Calculated properties

Within SCAN, Ba3HfSn2O9 (P4/mmm) (remark: doubtful: it includes the strain energy of another functional's geometry) is found to have an E_f of -2.95 eV per atom. ScRuFe2O6 (R3) was studied in DFT-PBEsol, where its atomic volume equals 10.4 Å^3/atom. Within DFT-PBE, a 2D sheet of ScBiSb2Te6 (remark: doubtful) is found to have an ionization potential of 4.79 eV. Within HSE06@PBE, BaCaHf2O6 (I-42m) is found to have a calculated band-gap energy of 5.94 eV.